{"compound": "ordered MgSe1.5S0.5", "space_group": "Pm, #6", "method": "DFT-r2SCAN", "remark": "doubtful: the cell and its end members may not have kept one structure", "alloy formation enthalpy from the R-3m parent compounds MgSe2 and MgS2 [meV/atom]": 13.70}